Computed values

crystal & symmetry & case & theory & remark & formation energy [eV] \\
\hline
cubic double perovskite Ba$_{2}$ZnWO$_{6}$ & - & neutral point defect $\mathrm{V_{Zn}}$, 40-atom supercell, referenced to the pure elements & r2SCAN & - & 6.64 \\
trigonal Mo$_{4}$S$_{4}$SeTe$_{3}$ & P3m1 & neutral point defect $\mathrm{Li_{i}}$, 36-atom supercell, referenced to the pure elements & PBE+D3(BJ) & - & -1.47 \\
NiAsP & Pca21 & neutral P vacancy, 24-atom cell, from the pure elements & PBE & doubtful: it includes the strain energy of another functional's geometry & 1.72 \\
rhombohedral Li$_{8}$PbO$_{6}$ & R$\bar{3}$ & neutral point defect $\mathrm{V_{Li}}$ (3-fold site), 30-atom supercell, referenced to the pure elements & PET-OMat-S (machine-learned potential) & - & 3.74 \\
rhombohedral CoNiCu$_{4}$ & R$\bar{3}$m & neutral point defect $\mathrm{V_{Ni}}$, 24-atom supercell, referenced to the pure elements & PBE & - & 0.06 \\
CuPt-ordered InGaAs$_{2}$ & - & neutral point defect $\mathrm{V_{As}}$ (next to 3 Ga and 1 In), 28-atom supercell, referenced to the pure elements & PET-MAD-S 1.6 (machine-learned potential) & - & 3.03 \\
caesium silver indium chloride double perovskite & - & neutral vacant Cs site, 30-atom cell, μ$_i$ = μ$_i$(pure element) & PBEsol & - & 4.81 \\
CsCl-type MnPd & - & neutral point defect $\mathrm{V_{Pd}}$, in the manganese-rich limit, using a cell of 32 atoms & PET-OMat-S (machine-learned potential) & - & 1.32 \\
GaAlAsSb & R3m & neutral Ga vacancy, 28-atom cell, from the pure elements & SevenNet-0+D3(BJ) (machine-learned potential) & - & 0.93 \\
rhombohedral WTi$_{3}$C$_{4}$ & R$\bar{3}$m & neutral point defect $\mathrm{V_{W}}$, 32-atom supercell, referenced to the pure elements & PET-MAD-S 1.6 (machine-learned potential) & - & 3.47 \\
TiWCu & P3m1 & neutral Cu-on-W antisite, 27-atom cell, from the pure elements & SevenNet-l3i5 (machine-learned potential) & - & 0.09 \\
tetragonal GeC$_{3}$ & P$\bar{4}$m2 & neutral point defect $\mathrm{Li_{i}}$, in the carbon-rich limit, using a cell of 32 atoms & PET-OMat-S (machine-learned potential) & - & 2.24 \\